First-principles data

Compound	System	Functional	Remark	WF [eV]
KGaSSe	sheet	BLYP	doubtful	5.60
niobium tin telluride NbSnTe<sub>4</sub>	atomically thin sheet	PBE	-	5.16
Hf1 Se2 Sn1 Te2	atomically thin sheet, +1% in-plane uniaxial strain perpendicular to the shortest lattice vector	PBE	doubtful	5.46
molybdenum disulfide	atomically thin sheet, under an in-plane biaxial strain of -1%	PBEsol	-	5.67